Computed values

Calculations on CsK2InF4 (Cm) with PET-MAD-S 1.6+D3(BJ) (machine-learned potential) yield an energy of formation of -2.7 eV per atom.
Calculations on Ca₂LaY (P4mm, no. 99) with r²SCAN yield an energy of formation of 0.0 eV per atom.
With MS-B86bl, we obtain for CoPd₃Si₄Zr₂ (C222, no. 21) an energy of formation of -0.8 eV per atom.
Calculations on Sc6AgTe2 (P-62m) with PBEsol yield an energy of formation of -0.7 eV per atom.
Calculations on Pd₂Zn₂Zr (P4/mbm, no. 127) with r2SCAN+SOC (remark: doubtful: it includes the strain energy of another functional's geometry) yield an energy of formation of -0.5 eV per atom.
Calculations on Ag₃CuS₈Si₂Zn₂ (P1, no. 1) with PET-OMat-S+D3(BJ) (machine-learned potential) yield an energy of formation of -0.6 eV per atom.
Calculations on Nb₃O₁₂Sn₂Ta (P1, no. 1) with MACE-MPA-0 (machine-learned potential) yield an energy of formation of -2.5 eV per atom.
Calculations on BaCaGe (Pnma, no. 62) with LDA (remark: doubtful: it includes the strain energy of another functional's geometry) yield an energy of formation of -0.6 eV per atom.